{"compound": "SnTe₃", "space_group": "P4/nmm", "method": "rev-vdW-DF2", "density of states within about 0.2 eV of the Fermi level [states/eV per atom]": 0.464}
{"compound": "V₂Mo₂Al₃", "space_group": "R-3m", "method": "PBEsol+SOC", "density of states within about 0.2 eV of the Fermi level [states/eV per atom]": 0.772}
{"compound": "(1 1 0)-oriented Zr₂Co₃Si₄ surface", "space_group": "Cmce", "system": "4.8 Å thick film", "method": "r²SCAN", "density of states within about 0.2 eV of the Fermi level [states/eV per atom]": 0.711}
{"compound": "(1 1 0)-oriented ScZrP₂ surface", "space_group": "P4/mmm", "system": "5.2 Å thick film", "method": "LDA+SOC", "density of states within about 0.2 eV of the Fermi level [states/eV per atom]": 0.381}
{"compound": "(1 0 0)-oriented BaTiRhP₂ surface", "space_group": "I-4m2", "system": "7.9 Å thick film", "method": "HSE", "density of states within about 0.2 eV of the Fermi level [states/eV per atom]": 0.239}
{"compound": "(10-10)-oriented Sc₆Sn₂Si surface", "space_group": "P-62m", "system": "19.9 Å thick film", "method": "SOGGA", "density of states within about 0.2 eV of the Fermi level [states/eV per atom]": 1.525}
{"compound": "LaIrGeN", "system": "(100) film, about 10 Å thick (on the ordered crystal's own axes), with Pd for the outermost Ir", "method": "MS-PBEl", "density of states within about 0.2 eV of the Fermi level [states/eV per atom]": 0.384}
{"compound": "Ag3Sn", "system": "(0001) film, about 7 Å thick, with Pb for the outermost Sn", "method": "LDA (VWN)", "remark": "doubtful", "density of states within about 0.2 eV of the Fermi level [states/eV per atom]": 0.417}
{"compound": "IrRhZnSn", "system": "(110)-cut slab, slab thickness of about 9 Å", "method": "rev-vdW-DF2", "density of states within about 0.2 eV of the Fermi level [states/eV per atom]": 0.566}
{"compound": "FeNiB2", "space_group": "P21/m", "system": "(010) surface, 6.0 Å film", "method": "r²SCAN", "density of states within about 0.2 eV of the Fermi level [states/eV per atom]": 0.509, "spin polarisation near the Fermi level [%]": 0.55, "largest spin moment on one atom [μB]": 2.144}
{"compound": "Ir4Co5", "system": "(110) film, about 11 Å thick ({100} on the underlying cubic axes), with Ni for the outermost Co", "method": "GGA-PBEsol", "density of states within about 0.2 eV of the Fermi level [states/eV per atom]": 1.353, "spin polarisation near the Fermi level [%]": -1.30, "largest spin moment on one atom [μB]": 1.341}
{"compound": "Ni₃GeTe₂", "space_group": "P6₃/mmc", "system": "atomically thin sheet, 2-layer", "method": "r2SCAN+rVV10", "density of states within about 0.2 eV of the Fermi level [states/eV per atom]": 0.542}
{"compound": "Pd2Ni6N", "system": "(111) film, about 8 Å thick (on the ordered crystal's own axes), with Co for the outermost Ni", "method": "GGA-PBEsol", "density of states within about 0.2 eV of the Fermi level [states/eV per atom]": 1.499, "spin polarisation near the Fermi level [%]": -47.47, "largest spin moment on one atom [μB]": 1.610}
{"compound": "(0 1 0)-oriented V₃Cu surface", "space_group": "Cmmm", "system": "7.8 Å thick film", "method": "HISS", "density of states within about 0.2 eV of the Fermi level [states/eV per atom]": 0.560}
{"compound": "(0 0 1)-oriented MgIrO₄ surface", "space_group": "P2₁/c", "system": "10.0 Å thick film", "method": "GGA-PBEsol", "density of states within about 0.2 eV of the Fermi level [states/eV per atom]": 0.731}
{"compound": "zirconium(IV) telluride (ZrTe₂)", "space_group": "R-3m", "method": "rVV10", "density of states within about 0.2 eV of the Fermi level [states/eV per atom]": 0.304, "mean Fermi velocity [10⁵ m/s]": 4.473}